Computed values

detailed balance with unit sticking on rev-vdW-DF2 run on MoF5 on Si-terminated Mo5Si3(110) (remark: this method missed its lab check on binding energies; some starts fell apart, so it may be short-lived) finished: log10 of the desorption rate constant in s⁻¹ (200 °C) = -7.8, log10 of the desorption rate constant in s⁻¹ (300 °C) = -3.1, log10 of the desorption rate constant in s⁻¹ (400 °C) = 0.1
detailed balance with unit sticking on rev-vdW-DF2 run on MoO2Cl adsorbate on Mo(321) (remark: this method missed its lab check on binding energies) finished: log10 of the desorption rate constant in s⁻¹ (200 °C) = -51.6, log10 of the desorption rate constant in s⁻¹ (300 °C) = -39.3, log10 of the desorption rate constant in s⁻¹ (400 °C) = -30.7
detailed balance with unit sticking on r²SCAN+rVV10//rev-vdW-DF2 run on cyclo[C(C(CH3)2)CHCHC(CH2)CHCH]/Ru(0001) adsorption system (remark: the same calculation in rev-vdW-DF2 missed its lab check on binding energies) finished: log10 of the desorption rate constant in s⁻¹ (200 °C) = -34.5, log10 of the desorption rate constant in s⁻¹ (300 °C) = -24.9, log10 of the desorption rate constant in s⁻¹ (400 °C) = -18.2
detailed balance with unit sticking on rev-vdW-DF2 run on Al(N(CH3)2)Cl2 adsorbed at the Al/Ni-terminated (110) face of NiAl (remark: this method missed its lab check on binding energies) finished: log10 of the desorption rate constant in s⁻¹ (200 °C) = -4.3, log10 of the desorption rate constant in s⁻¹ (300 °C) = -0.4, log10 of the desorption rate constant in s⁻¹ (400 °C) = 2.3
detailed balance with unit sticking on r²SCAN+rVV10//rev-vdW-DF2 run on BBr3 adsorbed on W(110) (remark: the same calculation in rev-vdW-DF2 missed its lab check on binding energies; some starts fell apart, so it may be short-lived) finished: log10 of the desorption rate constant in s⁻¹ (200 °C) = 7.1, log10 of the desorption rate constant in s⁻¹ (300 °C) = 8.6, log10 of the desorption rate constant in s⁻¹ (400 °C) = 9.7
detailed balance with unit sticking on optB88-vdW//rev-vdW-DF2 run on CH2CCH2 adsorbate on Ir(111) (remark: the same calculation in rev-vdW-DF2 missed its lab check on binding energies) finished: log10 of the desorption rate constant in s⁻¹ (200 °C) = -8.1, log10 of the desorption rate constant in s⁻¹ (300 °C) = -3.6, log10 of the desorption rate constant in s⁻¹ (400 °C) = -0.4
detailed balance with unit sticking on optB88-vdW//rev-vdW-DF2 run on NH3 adsorbate on Rh(111) (remark: the same calculation in rev-vdW-DF2 missed its lab check on binding energies) finished: log10 of the desorption rate constant in s⁻¹ (200 °C) = 4.4, log10 of the desorption rate constant in s⁻¹ (300 °C) = 6.2, log10 of the desorption rate constant in s⁻¹ (400 °C) = 7.5
detailed balance with unit sticking on optB88-vdW//rev-vdW-DF2 run on CH3F* on Al/Co-terminated CoAl(110) (remark: the same calculation in rev-vdW-DF2 missed its lab check on binding energies) finished: log10 of the desorption rate constant in s⁻¹ (200 °C) = 11.9, log10 of the desorption rate constant in s⁻¹ (300 °C) = 12.1, log10 of the desorption rate constant in s⁻¹ (400 °C) = 12.3